Formula & Space group & System & Functional & Mean NN distance [Å] & Film thickness (nucleus to nucleus) [Å] & min. internuclear distance [Å] \\
\hline
Cd₃MgSe₂Te₂ & P3m1, trigonal & (112̄0) surface plane, 9.0 Å thick film & DFT (PBE) & 2.672 & 7.594 & 2.515 \\